## InGaZnO4 in the amorphous state, In atom (with a share of the trapped electrons; neighbours O at 2.03, 2.13, 2.44 and 2.56 Å; nearest metal In at 2.98 Å; 3.06 Å from the defect) at interstitial H (charge -1; as a hydroxyl; nearest metals Zn at 2.4 Å, Zn at 2.4 Å, Zn at 2.4 Å, Zn at 2.9 Å and Zn at 3.0 Å)
r2SCAN meta-GGA results
remark: not checked against measurements; a learned potential made the glass; metals trap two of the electrons, and in HSE06 such forms are almost never as stable as charge +1; includes a lasting rearrangement of the glass; without the cell's charged background, about 0.2 eV higher per unit of positive charge; with the core hole its sign may differ
In 1s binding energy shift in the initial-state approximation, relative to the In mean in the pristine film: 0.03 eV
In 1s binding energy shift without final-state effects, relative to the same atom in the absence of the defect: 0.10 eV